Computed values

| crystal | symmetry | case | method | remark | axial hyperfine parameter b of ⁹¹Zr (defined by A∥ = a + 2b) [MHz] |
|---|---|---|---|---|---|
| monoclinic ZrO2 | P21/c | Sr replacing Zr next to C replacing O, charge -1, spin 1/2, on the O site with 3 Zr at a mean 2.09 Å, about C1 symmetry, nucleus: Zr with 7 O at 2.05 to 2.27 Å, 3.13 Å from the atom with the most spin | r2SCAN on HSE06 geometries | the isotropic part lacks core polarization; in a test radical the isotropic part was over 25% off the all-electron value | -1.95 |
| ferroelectric orthorhombic HfO2 | - | interstitial O next to Zr replacing Hf, charge -1, spin 1/2, about C1 symmetry, nucleus: Zr with 8 O at 2.05 to 2.32 Å, part of the defect, 4.3 Å from the atom with the most spin | HSE06 | this charge is never the stable one; the electron may be partly the host's own; the isotropic part lacks core polarization | -4.75 |
| HfZrO4 | Pc | missing O atom next to Mg replacing Hf, polar orthorhombic phase, Hf and Zr in alternate (001) planes, charge -1, spin 1/2, on the O site with 2 Hf and 1 Zr at a mean 2.11 Å, about C1 symmetry, nucleus: Zr with 6 O at 2.02 to 2.23 Å, with the most spin | PBEsol on HSE06 geometries | the isotropic part lacks core polarization | -11.6 |